Computed values

With DFT (PBEsol), we obtain for Mn substituting for Mg (next to 2 Se and 2 Te) in Mg3SeTe2 in I-4m2 (16.7% Mn) a net spin moment of the cell of 5 μB and a largest spin moment on one atom of 4.205 μB.

With DFT (r2SCAN), we obtain for a (101̄0)-oriented Cd₂SSe surface in P6₃mc (3.7-Å-thick slab) a surface energy of 0.32 J/m².

Calculations on a free-standing 2D crystal of CdCl2-type cobalt(II) chloride (number of layers: 2) with rVV10 yield a largest spin moment on one atom of 2.507 μB.

Calculations on a copper-on-nickel substitution (8-fold site) in Al₆Ni₃Co₂Ir in Fmmm (substituted fraction x = 1/6) with DFT (PBE) yield a lattice constant a of 5.776 Å, a lattice constant b of 5.778 Å, a lattice constant c of 17.82 Å, a mean distance from the doped site to its 8 nearest neighbours of 2.533 Å and a change in volume per atom of 0.644 %.